compound, case, method, closest Sb···Sb contact within the cluster [Å], nearest-neighbour distance to surface S [Å], net Bader charge of the cluster [e], Hirshfeld net spin population N↑ − N↓ of the cluster [μB], adhesion energy from a single-point free-cluster reference at the supported geometry (positive if bound) [eV]
a 3-atom Sb cluster on monolayer 1T-HfS2, lowest heaped or upright form, r2SCAN+rVV10, 2.66, 2.53, 0.58, 0.0, 0.99